First-principles data

At the r²SCAN level, Ag2HgSiSe2S2 (Pmn21) shows a formation energy of -0.4 eV/atom.
According to r²SCAN+rVV10, monoclinic Rb₂InTe₂ (P2₁/c) has a formation energy of -1.0 eV/atom.